DFT results

r²SCAN+rVV10 predicts that hafnium monochloride (HfCl) (R-3m) has an average volume per atom of 21.6 Å³/atom.